Crystal & Symmetry & Theory & Theoretical bandgap [eV] \\
\hline
K2AuBr5 & I4mm & PBEsol+D3(BJ) & 1.0 \\